First-principles data

At the HSE06 hybrid DFT level, Ba2HgAsSb (space group P21/m) shows a calculated Eg of 0.74 eV.
According to DFT (PBEsol), ordered BaMg₂PSb₀.₅As₀.₅ (space group I4mm) (remark: without LO-TO splitting) has an ω_max(Γ) of 372 1/cm.
According to HSE06 hybrid DFT, Ta₂Co₃Cu (space group R-3m) has a cell volume per atom of 12.6 A^3/atom.
According to DFT (PBEsol), ordered Mg₀.₅Cd₀.₂₅Hg₀.₂₅S₀.₅Se₀.₅ (space group Pmm2) ((010) biaxial strain, ε∥ = +3%, ε⊥ = 0) has a total energy per atom referenced to zero strain of 16.25 meV atom⁻¹ and an average in-plane normal stress (+ tensile, − compressive) of 3.219 GPa.
At the DFT (PBEsol) level, YScS₂ (space group Cm) shows a cell volume per atom of 18.9 A^3/atom.
At the r2SCAN meta-GGA level, TaMoAs₂ (space group Imm2) shows a λe-ph of 0.303 and an electronic mean free path ℓ at 300 K of 7.935 nm.
At the DFT (PBEsol) level, SnPb₅Si₂ (space group I-4) shows an E_form of 0.36 eV/atom.
At the r2SCAN meta-GGA level, K₂Mg₃GeP₄ (space group C222) shows a lowest q = 0 optical phonon frequency ν_opt (minus sign if imaginary) of 59.41 1/cm, a mean κ_lat (T = 300 K) of 1.836 W/(m K) and a mean phonon thermal conductivity κph at 300 K, excluding phonon-isotope scattering of 1.870 W/(m K).